Simulation summary

PBEsol ΔSCF on r2SCAN+rVV10 geometries run on bare TiN(100) surface, C atom (in C4H10N; bonded to N and 3 C) of the adsorbed product of the step SiH2(NHtBu)2 → SiH2(NHtBu)* + NHtBu*, adsorbed at an areal density of 0.86/nm² (remark: not checked against measurements; the program warned about the relaxation's electronic state; the product may have lower forms; the hole is probably overscreened in this small cell) finished: core-level C 1s binding-energy shift (relative to C bonded to N and 3 C in gaseous SiH2(NHtBu)2, after adding the adsorbate-free surface's work function) = -1.67 eV
r2SCAN+rVV10//rev-vdW-DF2 run on the reaction SiH3CH3* → SiH2CH3* + H* on Si-terminated tetragonal MoSi2(112) precovered with 16.9 Si per nm², 1.24 nm² cell (remark: the same calculation in rev-vdW-DF2 missed its lab check on clean surfaces' barriers; the layer has a lower arrangement that the search missed; the surface itself rearranges; counts from the reactant's rearranged layer) finished: apparent activation barrier, referenced to the gas-phase reactant = 0.02 eV, E_TS(covered) − E_TS(clean), both relative to the gas phase = -0.03 eV
PBE0-D3(BJ)/SMD//B3LYP-D4 run on Si(CH3)(OH)2–OSiH3 + H3PO4 (aqueous Si–O cleavage, low-k organosilicate cluster model), without additional explicit water molecules, etchant 1 mol L⁻¹, direct path (no adduct) (remark: this method missed its lab check; the change with temperature is unreliable) finished: common logarithm of the transition-state theory (TST) rate per bond per second in 1 molar etchant at 80 °C = -3.1, common logarithm of the transition-state theory (TST) rate per bond per second in 1 molar etchant at 160 °C = -1.9
HSE06-D3(BJ)//r2SCAN+rVV10 run on bare GaP(110), etch step *Ga + *PH2 + HF(g) → *Ga-F + PH3(g) (HF turning PH2 into PH3; once the site has reacted with 2 HF), 1.25 nm² cell (remark: not checked against measurements) finished: binding energy of the reactant to the surface (negative if bound) = -0.62 eV, ΔE (separated reactants → separated products) = 0.70 eV, energy of reaction for the most favourable site examined, with reactants and products at infinite separation = 0.39 eV, reaction energy ΔE_r (free reactants to adsorbed products, desorption excluded) = -0.53 eV
optB88-vdW//rev-vdW-DF2 run on the reaction cyclo[CCH2CH2CCHCH2CHCH]* → cyclo[CCCH2CH2CCHCH2CH]* + H* on Ir(100) (remark: not checked against measurements) finished: surface reaction energy ΔE, each adsorbate in its own cell = -0.49 eV
r2SCAN+rVV10 run on hydroxylated (101) face of α-cristobalite (SiO2) bearing 4.9 Q³ silanols per nm², etch step (*O)3SiF + H2O(g) → (*O)2SiF(OH) + *OH (H2O breaking the Si-O back bond; biaxially strained by +2%), periodic slab with a lateral area of 1.70 nm² finished: calculated energy gap E_g of the thin slab with its surface states prior to the reaction = 6.60 eV, calculated electronic band gap of the thin slab in the transition structure, with surface states included = 6.43 eV, calculated bandgap of the thin slab with surface states in the adsorbed-product configuration = 6.43 eV
HSE06 hybrid DFT run on wurtzite ZnO (space group P63mc), S on O's site next to a vacancy of Zn, in its lowest form at each charge (remark: not checked against measurements) finished: min eig(P_ij), elastic dipole tensor, q = +1, E_F − E_VBM = 0 (positive for expansion) = 5.4 eV, median eigenvalue of P_ij for q = +1 and E_F = E_v (positive = lattice expansion) = 8.1 eV, highest principal component of the elastic dipole tensor, P_max (charge state +1, Fermi level at the valence band maximum, positive for expansion of the host) = 12.4 eV
rev-vdW-DF2//r2SCAN+rVV10 run on β-Si3N4(10-10) (bare starting surface) after loss of 2.3 N/nm² and uptake of 3 Cl per N lost, reaction N(surface) + 3 HCl(g) → 3 Cl(surface) + NH3(g), lateral cell area of 1.32 nm² (remark: not checked against measurements; a rebuilt layer, which a real surface needn't reach) finished: average ΔE of reaction over the coverage range from 1.5 per nm² to the present coverage = -4.04 eV
r2SCAN on HSE06 geometries run on monoclinic zirconia, complex of a carbon substitutional on oxygen and a silicon substitutional on zirconium (C(O)–Si(Zr)), charge +3, spin 1/2, on the O site with 3 Zr at a mean 2.09 Å, about C1 symmetry, nucleus: O with 1 Si at 1.74 Å and 3 Zr at 2.21 to 2.46 Å, 2.63 Å from the atom with the most spin (remark: in a test radical the isotropic part was over 25% off the all-electron value) finished: Fermi contact hyperfine coupling a_iso of ¹⁷O = -9.34 MHz, electron–nuclear dipolar coupling constant T for ¹⁷O (A∥ = A_iso + 2T) = -3.06 MHz
TASK run on H_i in the interfacial region of Si3N4 on Si(111), 0.6 Å deep in the amorphous Si3N4 measured from interface #1, number of bonds: 1 to N for charge +1 e, 1 to Si for charge -1 e (remark: one site in one model; one charge is only metastable; its rebonding leaves an atom further out short of a bond; its depth differs with its charge; the same calculation in HSE06 missed its lab check) finished: +1/0 trap level above the silicon valence band edge = 3.06 eV
PBE0-D3(BJ) on r2SCAN+rVV10 geometries run on hydrogenated amorphous carbon (a-C:H, 36 at.% H, C96H54 cell), reaction C=C + HBr → C(Br)-CH of one molecule with one C=C bond, site-averaged over 3 representative bonds (remark: barely checked against measurements; the glass is a bond-switching model; probably about 0.2 eV too low, to judge by coupled cluster on molecules; many such bonds gave no path) finished: transition state energy E_TS (referenced to the free gas and pristine glass) = 1.72 eV
RPBE on rescaled rev-vdW-DF2 geometries run on chlorine in-diffusion at Cu(100), 1.7 Cl atoms/nm², from the most stable surface site to the most stable site 2.15–4.3 Å below the surface (remark: not checked against measurements; a lower route may have been missed; the saddle leads to a state with a displaced host atom) finished: overall activation energy (no ZPE) = 5.51 eV
ωB97M-V/SMD//B3LYP-D4 run on second intermediate formed during Si–N scission of the Si3N4 model cluster Si(NH2)3-NH2 by OH⁻ in water, 4 further explicit waters, etchant at 1 mol/L, associative path; at this point: adduct finished: Si–N(leaving group) Wiberg bond index = 0.39, q_IAO(central Si) = 1.72 e, intrinsic atomic orbital (IAO) charge of the departing nitrogen = -0.78 e, WBI of the newly formed Si–O bond = 0.58
r2SCAN+rVV10 run on GaAs(110) terminated by one OH per top Ga and one H per top As, etch step *Ga + *AsH + HF(g) + H2O(g) → *Ga-F + *AsH-H + H2O(g) (HF splitting its H-F bond over Ga and AsH, with H2O as the proton's relay), lateral cell area of 1.35 nm² (remark: not checked against measurements; the surface is metastable, as it has a lower form) finished: total binding energy of the two co-adsorbed molecules before reaction (negative if bound) = -1.42 eV, ΔE_rxn (separated reactants → separated products) = -0.24 eV
dielectric-dependent range-separated hybrid r2SCAN run on freestanding monolayer h-BN with Fe substituted at the B site (remark: the conduction band edge is a weakly bound state; such values missed their lab check) finished: donor ionization energy (1+/0) = 7.08 eV, (0/1−) level's depth below the conduction band minimum = 2.81 eV
optB86b-vdW run on antiparallel bilayer of H-WTe2 in AbA AcA stacking, sites labeled bottom to top, uppercase for anions and lowercase for cations (remark: not checked against measurements; sensitive to the choice of valence shells) finished: relative energy with respect to AbA BaB stacking = 100.08 meV per unit cell, van der Waals gap (distance between facing atomic planes) = 4.142 angstrom
RPBE//rev-vdW-DF2 run on the reaction CH3CH* → CH2CH* + H* on Hf/N-terminated HfN(100) finished: activation energy (E_a) relative to the adsorbed reactant state = 0.71 eV
r2SCAN+rVV10 run on clean Ru(0001), Cl atom (bonded to Si, and to Ru of the surface; one of 2 alike) of intact adsorbed SiMe2Cl2, adsorbed at an areal density of 0.99/nm² (remark: at best metastable, as a reacted form is lower) finished: bonded Cl–Si distance = 2.09 angstrom, distance from adsorbate Cl to the bonded surface Ru atom = 2.62 angstrom, height above the topmost non-hydrogen atom of the adsorbate-free surface = 2.6 angstrom
r2SCAN meta-GGA run on Au at the bcc Mo Σ13 (431)[-111] symmetric tilt boundary, solute swapped for a Mo atom 3.5 Å from the plane of the boundary, one per 1.01 nm² of boundary area (remark: this method missed its lab check) finished: solute binding energy relative to a substitutional site in bulk Mo, negative if bound = -0.19 eV
PBEsol ΔSCF on r2SCAN geometries run on 4H-silicon carbide (space group P6_3mc, hexagonal), complex of an arsenic substitutional on silicon and a phosphorus substitutional on silicon (As(Si)–P(Si)), 4H polytype, charge 0, on the Si site with 4 C at 1.88 to 1.89 Å and the Si site with 4 C at 1.89 to 1.90 Å, atom: As with 4 C at 1.97 to 2.48 Å, part of the defect (remark: such values missed their lab check) finished: As 3d core-level shift with respect to As_Si in the +1 charge state = -1.93 eV
HSE06 ΔSCF on r2SCAN geometries run on underdense amorphous InGaZnO4 of density 4.75 g/cm³, O atom (of those within 4 Å) whose 1s level changes most at an O vacancy holding one H (charge +1) (remark: not checked against measurements; a learned potential made the glass; some sites include a lasting rearrangement of the glass) finished: 1σ spread of the O 1s core-level binding-energy shift over 24 sites = 0.37 eV
B2GP-PLYP-D3(BJ)//ωB97X-D3(BJ) run on the gas-phase dissociative electron attachment e⁻ + Hf(SiCl3)(NMe2)3 → Hf(NMe2)3⁻ + SiCl3 (remark: not checked against measurements) finished: thermodynamic threshold (T = 0 K) = 3.49 eV
rev-vdW-DF2 run on subsurface interstitial P under the Rh(100) surface, 1.7 P atoms/nm², most stable site 2.15 to 4.3 Å deep (remark: a host atom moved far off its site) finished: maximum displacement of the host atoms = 1.31 angstrom, elastic energy of the host crystal = 3.05 eV
optB86b-vdW on r2SCAN geometries run on titanium disilicide (space group Cmcm, orthorhombic), vacancy-mediated bismuth diffusion, on the Si site, paired with a V_Si, axes a < c < b (remark: not checked against measurements; activation energies built on it missed their lab check) finished: migration barrier within the (010) plane = 1.17 eV, upper bound on the 3D migration barrier = 2.76 eV, highest saddle-point energy for solute jumps, relative to the most stable solute–vacancy pair = 0.40 eV
r2SCAN+rVV10 run on a shorted capacitor of tetragonal (P4mm) PbTiO3 (001) between Ni-ended NiAl(001) electrodes, 16 cation planes thick, ending in TiO2 below and PbO above, CsCl-type NiAl strained to fit the film, abrupt single-domain model, polarized toward the top interface (remark: the same calculation in HSE06 missed its lab check) finished: electron injection barrier at the electrode from which the polarization points away = 1.03 eV, φ_Bn at the interface where P points from the film into the electrode = 0.46 eV, p-type Schottky barrier with polarisation pointing away from the interface = 1.00 eV, hole SBH at the interface on the head side of the polarization vector = 1.56 eV
r2SCAN meta-GGA run on amorphous 1:2:1 indium-gallium-zinc oxide, In atom (bonded to 6 O; to 7 O without the defect; 3.67 Å from the defect) at interstitial H (charge -1; as H on metal; nearest metals Ga at 1.6 Å, Zn at 2.6 Å, Ga at 2.8 Å, Zn at 2.9 Å and In at 3.0 Å) (remark: not checked against measurements; a learned potential made the glass; usually not the lowest form at this charge; includes a lasting rearrangement of the glass; without the cell's charged background, about 0.2 eV higher per unit of positive charge; with the core hole its sign may differ) finished: In 1s binding energy shift in the initial-state approximation, relative to the In mean in the pristine film = -0.16 eV, initial-state indium 1s core-electron binding energy minus that of the same atom without the defect = -0.10 eV
r2SCAN on HSE06 geometries run on gallium nitride, complex of a magnesium substitutional on gallium and a manganese substitutional on gallium (Mg(Ga)–Mn(Ga)), charge -1, spin 2, about Cs symmetry, nucleus: Mg with 4 N at 2.03 to 2.09 Å, part of the defect, 3.13 Å from the atom with the most spin (remark: the isotropic part lacks core polarization) finished: isotropic part of the ²⁵Mg hyperfine tensor = -0.48 MHz, b(²⁵Mg) = (A∥ − a)/2 = -0.15 MHz
PBEsol on HSE06 geometries run on wurtzite AlN (space group P63mc), Ti on Al's site next to Zr on Al's site, charge 0, spin 1, about Cs symmetry, nucleus: N with 3 Al at 1.88 to 1.92 Å, 1 Ti at 2.04 Å and 1 Zr at 2.70 Å, 2.04 Å from the atom with the most spin (remark: the ground state is unsure) finished: ¹⁴N Fermi contact hyperfine constant = -1.93 MHz, ¹⁴N dipolar HFCC A_dip (A∥ = A_iso + 2A_dip) = -0.42 MHz, ¹⁴N nuclear quadrupole coupling constant = -0.81 MHz, Voronoi spin population of the atom = 0.055 electrons
rev-vdW-DF2 run on Si0.5Ge0.5(100), with OH on each dimer's Si and H on its Ge, on alternate sides of the row, band of the bend of OH bonded to Si (mixed with the Si-O stretch of OH bonded to Si; motion of the slab's own bonds; one mode per cell) at the reacting site before the step O-H* + Hf(NMe2)4 → O-Hf(NMe2)3* + HNMe2, 1.2 nm² cell (remark: not checked against measurements; one random arrangement of the alloy) finished: I_IR per cell (E ⊥ surface) = 8.4 km/mol
r2SCAN on HSE06 geometries run on monoclinic HfO2 (space group P21/c), Ba on Hf's site next to Ta on Hf's site, charge -2, spin 1/2, about C1 symmetry, nucleus: Hf with 7 O at 2.04 to 2.24 Å, 4.02 Å from the atom with the most spin (remark: hardly checked against measurements for such a metal; the isotropic part lacks core polarization) finished: isotropic hyperfine coupling constant of ¹⁷⁷Hf = 5.60 MHz, dipolar ¹⁷⁷Hf hyperfine coupling constant T (A∥ = a_iso + 2T) = 0.45 MHz
r2SCAN meta-GGA run on CaF2 (space group Fm-3m), interstitial F next to interstitial F, in its lowest form at each charge (remark: the supercell may bias an open shell's anisotropy; not checked against measurements) finished: (dE_f/dε_∥)_min over orientations, (001) biaxial strain, tension positive, q = 0 = -131 meV/%, max. slope of formation energy vs. (001) biaxial tensile strain across orientational variants of the defect, charge 0 = -98 meV/%, strain sensitivity of the defect formation energy under [110] uniaxial tensile stress, signed minimum over orientations (q = 0) = -57 meV/%, highest slope of formation energy vs. tensile strain among defect orientations, uniaxial stress along [110], charge 0 = -12 meV/%
LAK on r2SCAN geometries run on amorphous 1:3:2 indium-gallium-zinc oxide, Ga atom (bonded to 4 O; 1.57 Å from the defect) at an O vacancy (charge +2; the missing O was bonded to 2 Ga; nearest metals Ga at 1.6 Å, Ga at 2.7 Å, Zn at 2.8 Å, Ga at 3.1 Å and In at 3.5 Å) (remark: such values missed their lab check; a learned potential made the glass; includes a lasting rearrangement of the glass) finished: ⁷¹Ga quadrupole coupling C_Q (eQV_zz/h) = -16.6 MHz